HSE06 predicts that gallium-site chromium in ZnInGaO4 in R3m, no. 160 has a (2+/1+) defect level above the top of the valence band of 0.23 eV, a (2+/1+) defect level below the bottom of the conduction band of 2.80 eV, a (1+/0) defect level above the top of the valence band of 1.58 eV and a (1+/0) defect level below the bottom of the conduction band of 1.45 eV. r2SCAN+rVV10 predicts that the (210) surface of In3AlAs4 in P-43m (ending in half a plane of In over As) has a scalar surface stress ½ Tr f (positive if tensile) of 1.1 N/m. r2SCAN+rVV10 with HSE06 band edges gives Sn on As's site in Ge2SiAs3 in C2/m (site 4i at 0.34 0 0.95) a (0/1-) defect level above the top of the valence band of 0.04 eV and a (0/1-) defect level below the bottom of the conduction band of 1.06 eV. HSE06 gives Be on B's site in AgBSe2 in I-42d a (0/1-) defect level above the top of the valence band of 0.06 eV and a (0/1-) defect level below the bottom of the conduction band of 2.56 eV. HSE06 gives ruthenium diffusing interstitially in zircon-type ZrSiO4 (singly positive, unpaired electrons: 1) (remark: If the spin changes on the way, to 3 unpaired electrons, the barrier in r2SCAN could be as low as 1.00 eV; If the spin changes on the way, to 3 unpaired electrons, the barrier in HSE06 could be as low as 1.02 eV) a migration barrier at least along [0 0 1] of 1.36 eV. r²SCAN predicts that MgTi3V5O16 in P1 has a formation energy from the elements of -2.86 eV/atom. r²SCAN predicts that a chemically disordered alloy of Ca0.492La0.508 in Fm-3m, no. 225 has a mean nearest-neighbour Ca–Ca distance of 3.85 Å, an average Ca–La nearest-neighbor distance of 3.90 Å and a mean nearest-neighbour La–La distance of 3.74 Å. r²SCAN gives a (10-10) slab of K2TiF6 in P-3m1, no. 164 (outermost layer K, subsurface F) a change in distance of the outermost K atoms from the slab midplane on relaxation of -0.24 Å. r²SCAN gives a random alloy of Cr1.25W3.75Si3 in I4/mcm a formation energy from the elements of -0.17 eV/atom. r2SCAN with HSE06 band edges predicts that a phosphorus-site vacancy in ZnSiAsP in I212121, no. 24 has a ZPL (h⁺ capture at q = -1) of 1.06 eV, a relaxation energy E_rel (hole capture, initial charge -1) of 0.49 eV, an avg. phonon energy (h⁺ capture at q = -1) of 13 meV, a Huang–Rhys factor (lower bound) for hole capture in the -1 charge state of 36.4, a classical nonradiative hole-trapping barrier (defect charge -1 before capture) of 0.17 eV and a photoluminescence peak energy for radiative recombination of a valence-band hole with the defect in charge state -1 of 0.58 eV. r²SCAN gives the (010) surface of UAu2Al in Pnma (ending in half a plane of UAl over Au) a workfunction of 3.39 eV. r2SCAN+rVV10 with HSE06 band edges predicts that cesium-site barium in CsTbZnSe3 in Cmcm, no. 63 (at the allowed chemical potentials that minimize its formation energy) has an energy of formation for net charge +1 with the electron chemical potential at the VBM of -1.05 eV and an energy of formation for net charge -1 with the electron chemical potential at the VBM of 4.25 eV. r2SCAN+U gives a chemically disordered alloy of YV0.75Fe0.25O3 in Pnma, no. 62 a mean abs. μ_spin in V spheres of 1.46 μB and a mean abs. μ_spin in Fe spheres of 3.93 μB. r²SCAN gives a (001) slab of CaCu2Ge2 in I4/mmm, no. 139 (outermost layer a half layer of Ca, subsurface Ge) a scalar surface stress ½ Tr f (positive if tensile) of 0.4 N/m. r2SCAN+U gives a (1-11) slab of MgFe(CO3)2 in P-1, no. 2 (outermost layer 2 O, subsurface MgFeC2O2, from the bulk band edges) an electron affinity (EA) of 2.58 eV. r²SCAN predicts that the (101) surface of Bi4Ta2O11 in P-1 (ending in 2 O (out of BiO2) over Bi (out of BiO2) and Bi) has a scalar surface stress ½ Tr f (positive if tensile) of 0.7 N/m.